Computed values

We ran r2SCAN+rVV10 on NiTeS (No. 156) and found that its theoretical band gap in the presence of spin-orbit coupling is 0.00 eV. We ran DFT-r2SCAN on the (10-10) surface plane of YbAl<sub>2</sub>Ge<sub>2</sub> (No. 164) (top layer half a layer of Yb, then AlGe) and found that its surface energy per unit area is 1.12 J m⁻².